Simulation summary

Within r2SCAN meta-GGA, antifluorite potassium oxide is found to have a ρ of 2.43 g/cm^3, an energy relative to competing phases of -194 meV/atom and a cohesive energy of 2.68 eV/atom. In experiments on it, the density is 2.32 g/cm³ (cubic, 298 K) and the cohesive energy is 791 kJ/mol (atomization energy of the solid, per formula unit).
Within r2SCAN+rVV10, Sb2O3 (Fd-3m) is found to have a ρ of 5.67 g/cm^3, an energy relative to competing phases of -32 meV/atom and a cohesive energy of 4.27 eV/atom. In the lab, it shows a density of 5.5837 g/cm³ (senarmontite, cubic, 299 K, X-ray density). In the lab, Sb2O3 (phase not stated) shows a cohesive energy of 4.14 eV per atom (heats of formation).